Calculations on the reaction OH* + phenol → OPh* + H2O (surface group's replacement) on α-cristobalite SiO2(101) with 4.9 single silanols per nm² (1.63 nm² cell) with transition-state theory on HSE06-D3(BJ)//r²SCAN+rVV10 with a ωB97M-V cluster correction (remark: not checked against measurements) yield a log10 of the rate constant (s⁻¹) for reaction from the adsorbed state at 400 °C of 0.7.